Calculated properties

At the HSE06 level, the thallium yttrium tin sulfide Tl₃Y₃SnS₈ in R3̄m shows a theoretical smallest direct gap of 0.71 eV, a theoretical E_g^SOC of 0.67 eV and a theoretical SOC-corrected minimum direct gap of 0.70 eV.
At the r²SCAN level, Zn7Ga12Al in R-3 shows a PDOS(E_F) of zinc 3d orbitals per eV per atom of Zn of 0.011, a PDOS(E_F) of gallium 4s orbitals per eV per atom of Ga of 0.11, a PDOS(E_F) of gallium 4p orbitals per eV per atom of Ga of 0.33 and a PDOS(E_F) of aluminum 3p orbitals per eV per atom of Al of 0.15.
At the r²SCAN level, intermetallic La₃MgPd₈ in R3m shows a formation energy per atom of -0.77 eV per atom.
At the r2SCAN+rVV10 level, lead(II) oxide (PbO) in Cmcm (remark: elastically unstable) shows a crystallographic density D_x of 9.70 g/cm³. Experimentally, PbO (litharge, tetragonal, P4/nmm) has a density of 9.14 g/cm³ (specific gravity).